Simulation summary

[PBE] Sc2MnRh5C2 [P4/mbm, #127]: lattice parameter a = 9.228 Å, lattice parameter c = 3.106 Å